DFT results

crystal  symmetry  system  functional  remark  result
Cd3B2O6  P-1  neutral V_O (site 3 of 6), calculated in a cell of 44 atoms  DFT-HSE06  -  calculated maximum bandgap in the neighbourhood of the Fermi energy 2.439 eV; calculated electronic gap between occupied and empty levels 2.439 eV
scandium aluminum oxide Sc3AlO6  Cmc21  N_O (site 2 of 4), 1/24 substitution  DD-r2SCANH  doubtful  calculated maximum bandgap in the neighbourhood of the Fermi energy 3.941 eV